Simulation summary

Compound & System & Theory & Remark & Result \\
\hline
dissociation of adsorbed Ni(CH$_2$CHCH$_2$)$_2$ into adsorbed Ni(CH$_2$CHCH$_2$)(CH$_2$CHCH) and H on Al/Ni-terminated NiAl(110) at a preadsorbed Ni coverage of 22.4 nm⁻² & 0.94 nm² cell & RPBE//rev-vdW-DF2 & the surface itself rearranges; the layer rearranges into a higher form than its reference, and a lower one may exist; an adsorbed state may be short-lived & activation barrier relative to the adsorbed reactant 1.32 eV \\
CH$_2$C(O)CHC(ads) → CH$_2$CCHC(ads) + O(ads) on Al-terminated Ni$_2$Al$_3$(10-11) & - & RPBE//rev-vdW-DF2 & - & activation barrier relative to the adsorbed reactant 1.37 eV \\
elementary step Rh(C$_2$H$_4$)$_2$(acac)* → Rh(C$_2$H$_4$)$_2$* + acac* over the Rh(100) slab & acac: acetylacetonate & optB88-vdW//rev-vdW-DF2 & the same calculation in rev-vdW-DF2 missed its lab check; DFT didn't follow the whole path & activation barrier relative to the adsorbed reactant 0.76 eV; transition-state energy referenced to the vapour-phase reactant -2.21 eV \\
reaction HMe-amd* → Me-amd* + H* on Al/Cu-terminated θ-CuAl2(101) & HMe-amd: N,N'-dimethylacetamidine, Me-amd: N,N'-dimethylacetamidinate & optB88-vdW//rev-vdW-DF2 & the same calculation in rev-vdW-DF2 missed its lab check & activation barrier relative to the adsorbed reactant 0.76 eV; transition-state energy referenced to the vapour-phase reactant -0.78 eV \\
the reaction SiHF* → SiH* + F* on Si-terminated HfSi(210) (axes b < c < a) & - & optB88-vdW//rev-vdW-DF2 & the same calculation in rev-vdW-DF2 missed its lab check & activation barrier relative to the adsorbed reactant 0.14 eV \\
reaction Ni(CH2CHCH2)(Cp)* → Ni(CH2CHCH2)* + (Cp)* on Ni-terminated δ-Ni2Si(100) (axes b < a < c) & - & rev-vdW-DF2 & this method missed its lab check; an adsorbate's ring lies on the surface, and has nearly left its metal; the saddle has no imaginary mode on a rigid slab & activation barrier relative to the adsorbed reactant 0.27 eV \\
the reaction HI* → H* + I* on Ru(0001) precovered with 1.3 hfac per nm² & 1.59 nm² cell, hfac: hexafluoroacetylacetonate & r2SCAN+rVV10//rev-vdW-DF2 & the same calculation in rev-vdW-DF2 missed its lab check on clean surfaces' barriers; the saddle is mainly another motion than the bond's breaking & activation barrier relative to the adsorbed reactant 0.07 eV; activation barrier for the back reaction starting from separately adsorbed products 2.47 eV \\
the reaction H2* → 2 H* on Mo(110) precovered with 1.8 CH2CHCHCH2 per nm² & 1.12 nm² cell & r2SCAN+rVV10//rev-vdW-DF2 & the same calculation in rev-vdW-DF2 missed its lab check on clean surfaces' barriers; the layer has a lower arrangement that the search missed & activation barrier relative to the adsorbed reactant 0.18 eV; activation barrier for the back reaction starting from separately adsorbed products 1.51 eV; transition-state energy referenced to the vapour-phase reactant -0.45 eV \\
reaction SiH3CH3* → CH3* + SiH3* on Si-terminated Mo3Si(110) precovered with 7.4 CH3 per nm² & 1.35 nm² cell & rev-vdW-DF2 & this method missed its lab check on clean surfaces' barriers; the layer rearranges into a higher form than its reference, and a lower one may exist; the layer has a lower arrangement that the search missed & activation barrier relative to the adsorbed reactant 0.87 eV \\
reaction SiH2Cl2* → SiHCl2* + H* on Si-terminated CoSi2(111) precovered with 2.7 Me-amd per nm² & 1.49 nm² cell, Me-amd: N,N'-dimethylacetamidinate & r2SCAN+rVV10//rev-vdW-DF2 & the same calculation in rev-vdW-DF2 missed its lab check on clean surfaces' barriers; the layer has a lower arrangement that the search missed & activation barrier relative to the adsorbed reactant 0.20 eV \\
reaction Ir(hfac)(CO)2* → Ir(CF3C(O)CC(CF3)O)(CO)2* + H* on Ir(211) precovered with 1.1 hfac per nm² & 1.82 nm² cell, hfac: hexafluoroacetylacetonate & rev-vdW-DF2 & this method missed its lab check on clean surfaces' barriers & activation barrier relative to the adsorbed reactant 1.43 eV; transition-state energy referenced to the vapour-phase reactant -2.50 eV; E$_{TS}$(covered) − E$_{TS}$(clean), both relative to the gas phase 0.13 eV \\
decomposition of adsorbed BH$_2$N(C(CH$_3$)(NCH$_3$))(CH$_3$) to adsorbed BHN(C(CH$_3$)(NCH$_3$))(CH$_3$) and adsorbed H over Co(0001) & - & optB88-vdW//rev-vdW-DF2 & the same calculation in rev-vdW-DF2 missed its lab check; a lower, chelated state may have been missed & activation barrier relative to the adsorbed reactant 0.38 eV \\
decomposition of adsorbed SiH$_3$OCH(CH$_2$N(CH$_3$)$_2$)(CH$_3$) to adsorbed SiH$_2$OCH(CH$_2$N(CH$_3$)$_2$)(CH$_3$) and adsorbed H over Ni(111) & - & r2SCAN+rVV10//rev-vdW-DF2 & the same calculation in rev-vdW-DF2 missed its lab check; the path may rise further; it probably has a faster way to split; only an estimate, as no saddle converged & activation barrier relative to the adsorbed reactant 0.16 eV; transition-state energy referenced to the vapour-phase reactant -0.72 eV \\
reaction CHCHC* → CHC* + CH* on the Ru/Si termination of CsCl-type RuSi(110) precovered by Si at 14.4 per nm² & 0.97 nm² cell & rev-vdW-DF2 & this method missed its lab check on clean surfaces' barriers; the barrier may be far too high, as the path may not begin at the reactant's lowest pose; the surface itself rearranges & activation barrier relative to the adsorbed reactant 2.00 eV; E$_{TS}$(covered) − E$_{TS}$(clean), both relative to the gas phase 0.26 eV \\
the reaction CH3C(CH2)OH* → CH3C(CH)OH* + H* on Al/Ru-terminated RuAl(110) & - & optB88-vdW//rev-vdW-DF2 & the same calculation in rev-vdW-DF2 missed its lab check & activation barrier relative to the adsorbed reactant 0.20 eV; transition-state energy referenced to the vapour-phase reactant -1.11 eV \\
Al(CH$_3$)$_2$Cl* dissociating to Al(CH$_3$)$_2$* + Cl* on Al/Sc-terminated Al$_3$Sc(111) at 2.5 acac/nm² & 2.03 nm² cell, acac: acetylacetonate & RPBE//rev-vdW-DF2 & the barrier may be too high, as the path starts above the reactants' lowest state & activation barrier relative to the adsorbed reactant 0.20 eV; transition-state energy referenced to the vapour-phase reactant -0.60 eV \\
breakdown of Al(CH$_3$)$_3$F already adsorbed on platinum (111) into Al(CH$_3$)$_2$F* and CH$_3$* & - & rev-vdW-DF2 & this method missed its lab check; a bond is so stretched that an adsorbate may be little more than its pieces & activation barrier relative to the adsorbed reactant 0.15 eV \\
SiH$_3$CH$_3$(ads) → SiH$_2$CH$_3$(ads) + H(ads) on TiSi$_2$(111) (C54 phase, Si termination, Br precoverage 8.8 nm⁻²) & 1.36 nm² cell & RPBE//rev-vdW-DF2 & the surface itself rearranges; an adsorbed state may be short-lived; the layer has a lower arrangement that the search missed; the search may have missed a lower arrangement of the layer; may include a further rebuilding of the surface; the layer is metastable; the reactant is unbound in this method, so this means little & activation barrier relative to the adsorbed reactant 1.69 eV \\
the reaction Zr(MeCp)2* → Zr(MeCp)* + (MeCp)* on Si-terminated ZrSi2(021) (axes c < a < b) & - & optB88-vdW//rev-vdW-DF2 & the same calculation in rev-vdW-DF2 missed its lab check; DFT didn't follow the whole path & activation barrier relative to the adsorbed reactant 1.14 eV \\
SiH$_3$SiH$_2$–H bond-breaking step Si$_2$H$_6$* → SiH$_3$SiH$_2$* + H* on Si-terminated NiSi$_2$(111) with 5.2 CH$_2$CHCH$_2$ nm⁻² preadsorbed & 1.15 nm² cell & optB88-vdW//rev-vdW-DF2 & the same calculation in rev-vdW-DF2 missed its lab check on clean surfaces' barriers; the surface itself rearranges; the layer rearranges into a lower form than its reference; the layer has a lower arrangement that the search missed; counts from the reactant's rearranged layer; the search may have missed a lower arrangement of the layer & activation barrier relative to the adsorbed reactant 1.68 eV \\
Ta(CH$_3$)$_2$(NH)(ads) → Ta(CH$_3$)$_2$(ads) + NH(ads) on ε-TaN(10-11) (N termination) & - & optB88-vdW//rev-vdW-DF2 & the same calculation in rev-vdW-DF2 missed its lab check; the saddle has no imaginary mode on a rigid slab & activation barrier relative to the adsorbed reactant 0.99 eV \\
reaction Hf(CH3O)(MeCp)2* → Hf(CH3O)(MeCp)* + (MeCp)* on Hf/N-terminated HfN(100) & - & RPBE//rev-vdW-DF2 & only an estimate, as no saddle converged & activation barrier relative to the adsorbed reactant 0.26 eV \\
reaction C2H2* → 2 CH* on Sc/Si-terminated ScSi(010) (axes c < a < b) & - & optB88-vdW//rev-vdW-DF2 & the same calculation in rev-vdW-DF2 missed its lab check & activation barrier relative to the adsorbed reactant 1.31 eV; transition-state energy referenced to the vapour-phase reactant -0.73 eV \\
Mo(NH$_2$)(PF$_3$)$_5$_ads → Mo(NH$_2$)(PF$_3$)$_4$_ads + PF$_3$_ads on Mo$_2$N(001) (β phase, Mo/N surface termination) & - & r2SCAN+rVV10//rev-vdW-DF2 & the same calculation in rev-vdW-DF2 missed its lab check & activation barrier relative to the adsorbed reactant 0.72 eV \\